Simulation summary

| crystal | symmetry | functional | formation energy from the elements [eV atom⁻¹] |
|---|---|---|---|
| tetragonal AgCu3Cl4 | I-42m | HSEsol | -0.63 |
| trigonal Tb2CH2 | P-3m1 | GGA-PBE | -0.51 |